Formula, Symmetry, Method, Result, measured
PdTa5Hf2, P4/mmm, GGA-PBE, D_calc 15.19 g/cm^3; ΔE vs. competing phases 18 meV atom⁻¹; cohesive energy 7.32 eV/atom; density of states at the Fermi energy 1.07 per eV per atom, -
Ca3Zn3W2O12, Ia-3d, r²SCAN, D_calc 5.92 g/cm^3; ΔE vs. competing phases 11 meV atom⁻¹; cohesive energy 5.57 eV/atom, -
K2O, P4/nmm, r²SCAN, D_calc 2.51 g/cm^3; cohesive energy 2.61 eV/atom, "K2O (Fm-3m): cohesive energy 791 kJ/mol (atomization energy of the solid, per formula unit); K2O (cubic, Fm-3m): density 2.32 g/cm³ (293 K, listed as specific gravity)"
AlHgCa2, P4/mmm, r²SCAN, D_calc 4.87 g/cm^3; ΔE vs. competing phases 57 meV atom⁻¹; cohesive energy 2.45 eV/atom; density of states at the Fermi energy 0.44 per eV per atom, -